First-principles data

Q: What does r2SCAN+U give for orthorhombic RbTiF₅ [Imma]?
A: The cell volume per atom is 16.5 Å³ per atom.